Computed values

With HSE06, we obtain for the Te_Si-O_i complex in Si (charge +1, spin 1/2, about Cs symmetry, nucleus: Si with 4 Si at 2.35 to 2.36 Å, 5.75 Å from the atom with the most spin, mean of 2 alike, the lower in isotropic coupling's size of 2 such) (remark: probably depends on the cell's size) a N↑ − N↓ in the atom's Voronoi cell of 0.009 electrons, a s-orbital spin population in the atom's PAW sphere of 0.002 electrons and a p-projected spin magnetization within the atom's PAW sphere of 0.002 electrons.
With DD-PBE0 on HSE06 geometries, we obtain for N on C's site next to Si on C's site in 4H-SiC [P63mc] (4H polytype, charge 0, spin 1/2, on the hexagonal site of C and the quasi-cubic site of C, about Cs symmetry, nucleus: Si with 4 C at 1.88 Å, 4.92 Å from the atom with the most spin) (remark: this charge is never the stable one) a N↑ − N↓ in the atom's Voronoi cell of 0.006 electrons.
Calculations on the Mn_Al defect in sapphire (Al2O3) (charge -1, spin 5/2, about C3 symmetry, nucleus: Mn with 6 O at 1.99 to 2.21 Å, part of the defect and with the most spin) with DD-PBE0 on HSE06 geometries yield a N↑ − N↓ in the atom's Voronoi cell of 4.596 electrons.
Calculations on Al on Zr's site next to N on O's site in HfZrO4 [Pc] (polar orthorhombic phase, Hf and Zr in alternate (001) planes, charge +3, spin 1/2, on the O site with 1 Hf and 2 Zr at a mean 2.11 Å, about C1 symmetry, nucleus: Hf with 7 O at 2.10 to 2.25 Å, 3.17 Å from the atom with the most spin) with r2SCAN on HSE06 geometries yield a N↑ − N↓ in the atom's Voronoi cell of 0.005 electrons.